DFT results

formula; case; functional; remark; Ni–OOH distance [Å]; shortest nickel–water bond length [Å]; Ni–H2O bond length (max) [Å]
aqueous [Ni(OH)(H2O)5]²⁺ ion; quartet state, octahedral geometry; B3LYP-D4/C-PCM with no outer waters; a ligand is largely a radical, so the oxidation state is only formal; 1.910; 2.068; 2.080